Compound	Symmetry	System	Theory	Remark	Result
wurtzite GaN	P63mc	Nb on Ga's site, in the growth that favours it most, with chemical potentials relative to the elements of -1.36 eV for Nb and -0.01 eV for Ga	r²SCAN with HSE06 band edges	not checked against measurements	formation energy in the +2 charge state with the Fermi level at the valence band maximum -2.26 eV; formation energy in the +1 charge state with the Fermi level at the valence band maximum 0.20 eV; formation energy in the 0 charge state with the Fermi level at the valence band maximum 3.29 eV; defect formation energy E^f for a mid-gap Fermi level 0.95 eV
tetragonal perovskite barium titanate	-	hydrogen interstitial (Hᵢ), dopant-favourable growth limit, μ_H − μ_H(elemental) = -0.71 eV	r²SCAN with HSE06 band edges	the perfect host is probably unstable at 0 K; a lower state may be missing; not checked against measurements	formation energy in the +1 charge state with the Fermi level at the valence band maximum -1.41 eV; defect formation energy E^f for a mid-gap Fermi level 0.24 eV
HfZrO4	P-1	Si on O's site, an ordered alloy, on the 2i site with 1 Hf + 2 Zr + 1 O neighbours at a mean 2.20 Å, with the pure elements as reservoirs	HSE06	an unsure finite-size correction; not checked against measurements	formation energy in the +6 charge state with the Fermi level at the valence band maximum -10.76 eV
B-tantalum pentoxide	-	vanadium substitutional on tantalum, under the most favourable growth conditions for the dopant, Δμ_V = -3.02 eV and Δμ_Ta = -4.37 eV relative to the elemental phases	r²SCAN with HSE06 band edges	not checked against measurements	formation energy in the 0 charge state with the Fermi level at the valence band maximum 1.31 eV; formation energy in the -1 charge state with the Fermi level at the valence band maximum 4.06 eV; formation energy in the -2 charge state with the Fermi level at the valence band maximum 7.51 eV; formation energy in the -3 charge state with the Fermi level at the valence band maximum 11.76 eV; defect formation energy E^f for a mid-gap Fermi level 1.31 eV
2H-tungsten disulfide	#194	phosphorus substitutional on sulfur (P_S), under the most favourable growth conditions for the dopant, Δμ_P = -0.39 eV and Δμ_S = -1.13 eV relative to the elemental phases	r²SCAN+rVV10 with HSE06 band edges	not checked against measurements	formation energy in the -1 charge state with the Fermi level at the valence band maximum 1.28 eV; defect formation energy E^f for a mid-gap Fermi level 0.49 eV
zinc-blende boron arsenide	-	phosphorus interstitial (Pᵢ), dopant-favourable growth limit, μ_P − μ_P(elemental) = -0.82 eV	r²SCAN with HSE06 band edges	a lower state may be missing; not converged with the cell's size; not checked against measurements	formation energy in the -1 charge state with the Fermi level at the valence band maximum 8.67 eV; defect formation energy E^f for a mid-gap Fermi level 7.76 eV
hexagonal boron nitride	-	iridium substitutional on boron (Ir_B), under the most favourable growth conditions for the dopant, Δμ_Ir = 0 eV and Δμ_B = -1.77 eV relative to the elemental phases	r²SCAN+rVV10 with HSE06 band edges	not converged with the cell's size; not checked against measurements	formation energy in the +1 charge state with the Fermi level at the valence band maximum 5.09 eV; formation energy in the 0 charge state with the Fermi level at the valence band maximum 6.68 eV; formation energy in the -1 charge state with the Fermi level at the valence band maximum 10.48 eV; defect formation energy E^f for a mid-gap Fermi level 6.68 eV
hexagonal La2O3	P-3m1	interstitial W, with the pure elements as reservoirs	HSE06	a lower state may be missing; an unsure finite-size correction; a hybrid suits this metal reservoir poorly; not checked against measurements	formation energy in the +6 charge state with the Fermi level at the valence band maximum -11.80 eV
baddeleyite (zirconia)	-	chromium interstitial (Crᵢ), dopant-favourable growth limit, μ_Cr − μ_Cr(elemental) = 0 eV	r²SCAN with HSE06 band edges	a lower state may be missing; not checked against measurements	formation energy in the +2 charge state with the Fermi level at the valence band maximum -4.58 eV; formation energy in the +1 charge state with the Fermi level at the valence band maximum -1.04 eV; formation energy in the 0 charge state with the Fermi level at the valence band maximum 3.60 eV; formation energy in the -1 charge state with the Fermi level at the valence band maximum 8.44 eV; formation energy in the -2 charge state with the Fermi level at the valence band maximum 13.78 eV; defect formation energy E^f for a mid-gap Fermi level 0.63 eV
rutile magnesium fluoride	-	zinc interstitial (Znᵢ), dopant-favourable growth limit, μ_Zn − μ_Zn(elemental) = 0 eV	r²SCAN with HSE06 band edges	a lower state may be missing; the guest may have taken a host atom's site; an unsure finite-size correction; not checked against measurements	formation energy in the +2 charge state with the Fermi level at the valence band maximum -7.34 eV; defect formation energy E^f for a mid-gap Fermi level 2.13 eV
YAG (Y3Al5O12)	Ia-3d	interstitial Ta, in the growth that favours it most, with chemical potentials relative to the elements of 0 eV for Ta	r²SCAN with HSE06 band edges	a lower state may be missing; an unsure finite-size correction; not checked against measurements	formation energy in the +5 charge state with the Fermi level at the valence band maximum -11.46 eV; formation energy in the +4 charge state with the Fermi level at the valence band maximum -8.52 eV; formation energy in the +3 charge state with the Fermi level at the valence band maximum -4.65 eV; defect formation energy E^f for a mid-gap Fermi level 3.99 eV
indium antimonide-I	-	sodium interstitial (Naᵢ), dopant-favourable growth limit, μ_Na − μ_Na(elemental) = -0.75 eV	r²SCAN+rVV10 with HSE06 band edges	an unsure finite-size correction; a lower state may be missing; not checked against measurements	formation energy in the +1 charge state with the Fermi level at the valence band maximum -0.12 eV; defect formation energy E^f for a mid-gap Fermi level 0.06 eV